Relaxed structures from a DFT study of atomic Nb adsorbed on Si-terminated NbSi2(10-12) precovered with 15.6 Si per nm²

They can include metastable forms and reference structures, such as a clean host or a free molecule. Learned potentials proposed many of the starting structures, and made any amorphous part.

A slab (Nb28Si84), relaxed in rev-vdW-DF2 with the first 45 atoms held:
112
Lattice="14.3393 0 0 -4.658 10.7008 0 0 0 25" pbc="T T F"
Si 10.837 1.617 6
Si 6.56 2.243 6.037
Si -0.275 5.184 6
Si 9.787 5.81 6.037
Si 2.952 8.751 6
Si -1.325 9.377 6.037
Si 13.782 0.504 6.487
Si 2.67 4.071 6.487
Si 5.897 7.638 6.487
Nb 8.364 0.541 6.881
Si 4.105 1.081 6.863
Nb 11.592 4.108 6.881
Si 7.332 4.648 6.863
Nb 0.479 7.674 6.881
Si 10.559 8.215 6.863
Nb 0.284 2.986 7.313
Nb 3.511 6.553 7.313
Nb 6.738 10.12 7.313
Nb 1.702 0.082 7.744
Nb 4.929 3.648 7.744
Nb 8.156 7.215 7.744
Si 9.119 3.031 7.763
Si -1.993 6.598 7.763
Si 1.234 10.165 7.763
Si 12.238 1.901 8.138
Si 1.126 5.468 8.138
Si 4.353 9.035 8.138
Si 6.803 2.023 8.588
Si 2.526 2.649 8.626
Si 10.03 5.59 8.588
Si 5.753 6.216 8.626
Si -1.082 9.157 8.588
Si 8.981 9.783 8.626
Si 9.748 0.911 9.076
Si -1.364 4.478 9.076
Si 1.863 8.045 9.076
Nb 4.331 0.947 9.47
Si 0.071 1.487 9.451
Nb 7.558 4.514 9.47
Si 3.298 5.054 9.451
Nb 10.785 8.081 9.47
Si 6.525 8.621 9.451
Nb 10.589 3.393 9.901
Nb -0.523 6.96 9.901
Nb 2.704 10.526 9.901
Nb 12.001 0.5 10.335
Si 5.078 3.435 10.314
Nb 0.89 4.049 10.31
Si 8.342 7.022 10.344
Nb 4.109 7.621 10.347
Si -2.812 10.548 10.351
Si 8.212 2.265 10.713
Si 11.455 5.863 10.688
Si 0.327 9.411 10.702
Si 6.004 5.975 11.11
Si 2.696 2.392 11.189
Si 12.851 3.082 11.174
Si 1.715 6.618 11.168
Si 9.235 9.524 11.187
Si 4.932 10.194 11.194
Si 5.799 1.312 11.621
Si 8.959 4.957 11.631
Si -2.161 8.401 11.685
Si 10.374 1.901 12.043
Nb 6.746 8.468 12.011
Nb 3.548 4.94 12.083
Si -0.718 5.454 12.106
Si 2.596 8.989 12.106
Nb 0.238 1.357 12.166
Nb 3.341 0.226 12.466
Nb 6.541 3.749 12.465
Nb 9.753 7.375 12.675
Nb 11.183 4.435 12.81
Si 12.176 0.133 12.882
Si 1.097 4.053 12.903
Nb 0.094 7.984 12.907
Nb 8.027 0.861 13.046
Si 4.257 2.617 13.088
Si 4.56 7.215 13.062
Si 7.336 6.217 13.301
Si -3.564 9.795 13.312
Si 1.045 10.303 13.434
Si 8.871 3.317 13.488
Si 5.068 9.589 13.65
Si 12.672 2.511 13.703
Si 2.178 6.649 13.719
Si -2.131 6.731 13.747
Si 8.003 8.77 14.283
Si 5.339 5.106 14.423
Si 10.659 1.079 14.56
Si 1.021 2.449 14.621
Si 3.002 4.384 14.722
Si 13.847 0.194 14.849
Si 6.522 2.613 14.888
Si 3.335 1.841 15.132
Si -1.676 10.199 15.066
Si 8.982 6.213 15.226
Si 12.312 4.338 15.272
Si 3.9 7.893 15.339
Si 9.987 4.119 15.425
Si 0.328 6.939 15.439
Si 6.714 0.282 15.499
Si 10.8 7.67 15.45
Si 0.365 9.241 15.546
Si 8.671 2.173 15.854
Nb 4.518 10.298 15.94
Si 6.741 6.293 16.016
Si -0.835 2.302 16.152
Si 6.421 8.599 16.166
Si 2.443 6.139 16.264
Si -3.582 9.842 16.394
Si -1.722 6.331 16.499

A slab (Nb28Si84), relaxed in rev-vdW-DF2 with the first 45 atoms held:
112
Lattice="14.3393 0 0 -4.658 10.7008 0 0 0 25" pbc="T T F"
Si 10.837 1.617 6
Si 6.56 2.243 6.037
Si -0.275 5.184 6
Si 9.787 5.81 6.037
Si 2.952 8.751 6
Si -1.325 9.377 6.037
Si 13.782 0.504 6.487
Si 2.67 4.071 6.487
Si 5.897 7.638 6.487
Nb 8.364 0.541 6.881
Si 4.105 1.081 6.863
Nb 11.592 4.108 6.881
Si 7.332 4.648 6.863
Nb 0.479 7.674 6.881
Si 10.559 8.215 6.863
Nb 0.284 2.986 7.313
Nb 3.511 6.553 7.313
Nb 6.738 10.12 7.313
Nb 1.702 0.082 7.744
Nb 4.929 3.648 7.744
Nb 8.156 7.215 7.744
Si 9.119 3.031 7.763
Si -1.993 6.598 7.763
Si 1.234 10.165 7.763
Si 12.238 1.901 8.138
Si 1.126 5.468 8.138
Si 4.353 9.035 8.138
Si 6.803 2.023 8.588
Si 2.526 2.649 8.626
Si 10.03 5.59 8.588
Si 5.753 6.216 8.626
Si -1.082 9.157 8.588
Si 8.981 9.783 8.626
Si 9.748 0.911 9.076
Si -1.364 4.478 9.076
Si 1.863 8.045 9.076
Nb 4.331 0.947 9.47
Si 0.071 1.487 9.451
Nb 7.558 4.514 9.47
Si 3.298 5.054 9.451
Nb 10.785 8.081 9.47
Si 6.525 8.621 9.451
Nb 10.589 3.393 9.901
Nb -0.523 6.96 9.901
Nb 2.704 10.526 9.901
Nb 11.991 0.495 10.297
Si 5.098 3.444 10.304
Nb 0.894 4.059 10.311
Si -2.804 10.546 10.332
Si 8.332 7.028 10.37
Nb 4.111 7.63 10.351
Si 8.221 2.261 10.723
Si 11.457 5.869 10.715
Si 0.307 9.408 10.707
Si 2.707 2.405 11.116
Si 5.994 6.002 11.137
Si 12.844 3.087 11.17
Si 1.713 6.619 11.158
Si 9.242 9.529 11.21
Si 4.944 10.182 11.203
Si 5.783 1.289 11.605
Si 8.993 4.922 11.648
Si -2.198 8.416 11.735
Nb 0.337 1.442 11.988
Si 10.438 1.877 12.076
Nb 3.558 4.968 12.13
Si -0.719 5.466 12.121
Nb 6.746 8.508 12.092
Si 2.527 8.979 12.111
Nb 3.295 0.234 12.487
Nb 6.553 3.747 12.457
Nb 9.786 7.322 12.69
Si 12.449 0.199 12.784
Nb 11.22 4.39 12.843
Si 1.087 4.055 12.941
Nb 0.085 7.984 12.911
Si 4.219 2.626 12.957
Nb 7.881 0.85 13.113
Si 4.476 7.405 13.071
Si 7.349 6.175 13.252
Si -3.697 9.898 13.256
Si 8.912 3.251 13.504
Si 0.949 10.34 13.531
Si 12.716 2.34 13.693
Si 2.141 6.592 13.705
Si 5.074 9.874 13.702
Si -2.142 6.737 13.769
Si 0.819 2.255 14.464
Si 5.371 4.979 14.476
Si 7.825 8.303 14.542
Si 6.093 2.44 14.728
Si 2.978 4.189 14.735
Si 3.724 1.76 15.096
Si -1.641 10.143 15.104
Nb 7.02 10.645 15.132
Si 9.074 6.16 15.21
Si 12.317 4.218 15.283
Si 9.489 10.133 15.296
Si 9.631 1.573 15.36
Si 0.266 6.824 15.381
Si 2.601 9.932 15.372
Si 10.001 3.977 15.454
Si 3.811 7.846 15.47
Si 0.394 9.117 15.627
Si 10.95 7.547 15.663
Si 6.795 6.425 15.893
Si 13.293 2.031 16.022
Si 7.538 1.361 16.235
Si 2.373 6.014 16.225
Si 5.922 8.599 16.351
Si -1.631 6.108 16.596
Si -3.181 9.594 16.868

A slab (Nb28Si84), relaxed in rev-vdW-DF2 with the first 45 atoms held:
112
Lattice="14.3393 0 0 -4.658 10.7008 0 0 0 25" pbc="T T F"
Si 10.837 1.617 6
Si 6.56 2.243 6.037
Si -0.275 5.184 6
Si 9.787 5.81 6.037
Si 2.952 8.751 6
Si -1.325 9.377 6.037
Si 13.782 0.504 6.487
Si 2.67 4.071 6.487
Si 5.897 7.638 6.487
Nb 8.364 0.541 6.881
Si 4.105 1.081 6.863
Nb 11.592 4.108 6.881
Si 7.332 4.648 6.863
Nb 0.479 7.674 6.881
Si 10.559 8.215 6.863
Nb 0.284 2.986 7.313
Nb 3.511 6.553 7.313
Nb 6.738 10.12 7.313
Nb 1.702 0.082 7.744
Nb 4.929 3.648 7.744
Nb 8.156 7.215 7.744
Si 9.119 3.031 7.763
Si -1.993 6.598 7.763
Si 1.234 10.165 7.763
Si 12.238 1.901 8.138
Si 1.126 5.468 8.138
Si 4.353 9.035 8.138
Si 6.803 2.023 8.588
Si 2.526 2.649 8.626
Si 10.03 5.59 8.588
Si 5.753 6.216 8.626
Si -1.082 9.157 8.588
Si 8.981 9.783 8.626
Si 9.748 0.911 9.076
Si -1.364 4.478 9.076
Si 1.863 8.045 9.076
Nb 4.331 0.947 9.47
Si 0.071 1.487 9.451
Nb 7.558 4.514 9.47
Si 3.298 5.054 9.451
Nb 10.785 8.081 9.47
Si 6.525 8.621 9.451
Nb 10.589 3.393 9.901
Nb -0.523 6.96 9.901
Nb 2.704 10.526 9.901
Nb 11.996 0.503 10.332
Si 5.096 3.446 10.309
Nb 0.887 4.059 10.319
Nb 4.115 7.629 10.332
Si -2.79 10.549 10.33
Si 8.291 7.013 10.356
Si 8.183 2.278 10.691
Si 11.462 5.846 10.695
Si 0.317 9.403 10.718
Si 12.855 3.04 11.136
Si 4.966 10.131 11.133
Si 2.715 2.415 11.188
Si 5.982 5.995 11.218
Si 1.71 6.624 11.163
Si 9.231 9.557 11.177
Si 5.73 1.308 11.618
Si 8.97 4.877 11.669
Si -2.099 8.381 11.665
Si 10.335 1.869 12.006
Nb 0.347 1.359 12.062
Nb 3.514 4.955 12.063
Si -0.69 5.463 12.12
Si 2.516 9.005 12.08
Nb 6.765 8.518 12.182
Nb 3.355 0.216 12.483
Nb 6.571 3.755 12.467
Nb 9.788 7.301 12.48
Si 12.388 0.446 12.877
Si 1.172 3.987 12.944
Nb 11.235 4.415 12.899
Nb 7.894 0.895 12.961
Si 4.372 7.41 12.954
Nb 0.106 7.953 12.952
Si 4.246 2.686 13.083
Si -3.575 9.724 13.151
Si 7.38 6.169 13.346
Si -1.048 3.041 13.625
Si 8.855 3.27 13.593
Si 5.129 10.081 13.605
Si 1.032 10.307 13.553
Si 2.123 6.427 13.738
Si -2.216 6.843 13.698
Si 8.594 8.673 14.264
Si 11.169 2.151 14.485
Si 1.153 2.314 14.721
Si 3.884 4.616 14.708
Si -0.063 0.183 14.854
Si 6.395 2.19 14.853
Si 6.227 4.571 15.031
Si 6.032 8.018 15.05
Si -1.445 10.15 15.071
Si 3.886 1.788 15.206
Si 9.333 6.482 15.167
Nb 7.059 10.443 15.152
Si 3.657 7.839 15.299
Si 0.33 6.745 15.445
Si 9.835 4.123 15.541
Si 12.178 4.504 15.459
Si 2.731 10.023 15.453
Si 0.545 9.068 15.663
Si 8.606 1.321 15.756
Si -2.991 7.56 15.873
Si 13.229 2.271 16.026
Si 2.543 5.959 16.24
Si 7.209 6.337 16.275
Si -3.268 9.837 16.52
Si -1.423 6.138 17.016

A slab (Nb28Si84), relaxed in rev-vdW-DF2 with the first 45 atoms held:
112
Lattice="14.3393 0 0 -4.658 10.7008 0 0 0 25" pbc="T T F"
Si 10.837 1.617 6
Si 6.56 2.243 6.037
Si -0.275 5.184 6
Si 9.787 5.81 6.037
Si 2.952 8.751 6
Si -1.325 9.377 6.037
Si 13.782 0.504 6.487
Si 2.67 4.071 6.487
Si 5.897 7.638 6.487
Nb 8.364 0.541 6.881
Si 4.105 1.081 6.863
Nb 11.592 4.108 6.881
Si 7.332 4.648 6.863
Nb 0.479 7.674 6.881
Si 10.559 8.215 6.863
Nb 0.284 2.986 7.313
Nb 3.511 6.553 7.313
Nb 6.738 10.12 7.313
Nb 1.702 0.082 7.744
Nb 4.929 3.648 7.744
Nb 8.156 7.215 7.744
Si 9.119 3.031 7.763
Si -1.993 6.598 7.763
Si 1.234 10.165 7.763
Si 12.238 1.901 8.138
Si 1.126 5.468 8.138
Si 4.353 9.035 8.138
Si 6.803 2.023 8.588
Si 2.526 2.649 8.626
Si 10.03 5.59 8.588
Si 5.753 6.216 8.626
Si -1.082 9.157 8.588
Si 8.981 9.783 8.626
Si 9.748 0.911 9.076
Si -1.364 4.478 9.076
Si 1.863 8.045 9.076
Nb 4.331 0.947 9.47
Si 0.071 1.487 9.451
Nb 7.558 4.514 9.47
Si 3.298 5.054 9.451
Nb 10.785 8.081 9.47
Si 6.525 8.621 9.451
Nb 10.589 3.393 9.901
Nb -0.523 6.96 9.901
Nb 2.704 10.526 9.901
Nb 12.002 0.506 10.345
Si 5.087 3.431 10.312
Nb 0.887 4.072 10.337
Si 8.32 7.017 10.316
Nb 4.116 7.639 10.346
Si -2.793 10.579 10.332
Si 8.225 2.257 10.704
Si 11.454 5.853 10.685
Si 0.334 9.401 10.73
Si 9.242 9.584 11.129
Si 2.72 2.412 11.159
Si 12.833 3.088 11.216
Si 5.994 5.992 11.161
Si 1.718 6.607 11.169
Si 4.95 10.169 11.213
Si 5.751 1.266 11.605
Si 8.933 4.868 11.633
Si -2.121 8.434 11.657
Nb 0.31 1.415 12.047
Si 10.392 1.889 12.089
Nb 3.587 4.973 12.078
Si -0.765 5.526 12.124
Si 2.535 9.025 12.132
Nb 6.821 8.536 12.151
Nb 6.557 3.707 12.446
Nb 9.802 7.324 12.413
Nb 3.279 0.22 12.537
Si 12.419 0.254 12.949
Si 1.064 4.048 12.918
Nb 11.103 4.444 12.851
Nb 7.946 0.833 12.971
Si 4.415 7.372 12.958
Nb 0.102 8.006 13.01
Si 4.19 2.64 13.09
Si 7.442 6.155 13.228
Si -3.736 9.826 13.237
Si 8.879 3.195 13.614
Si 0.981 10.432 13.64
Si 12.89 2.574 13.716
Si 2.207 6.531 13.738
Si -2.241 6.855 13.717
Si 5.46 10.277 13.857
Si 8.622 8.662 14.348
Si 5.372 4.798 14.51
Si 1.454 1.235 14.605
Si 6.271 2.318 14.719
Si 2.946 4.16 14.691
Si 6.154 8.013 14.719
Si -1.429 9.391 14.733
Si 9.488 6.311 14.883
Si 4.014 1.211 15.12
Si 12.302 4.512 15.097
Si 11.435 1.087 15.236
Si 3.042 10.073 15.246
Nb 0.382 3.483 15.285
Si 3.86 7.852 15.347
Si 0.497 6.895 15.473
Si 10.277 3.207 15.586
Si -4.363 10.063 15.747
Si 8.253 1.635 15.824
Si 7.143 6.079 15.751
Si 0.78 9.256 15.774
Si -2.738 6.887 16.081
Si 13.544 1.386 16.291
Si 2.587 6.008 16.276
Si -0.842 5.487 16.882
Si -2.501 9.117 16.898
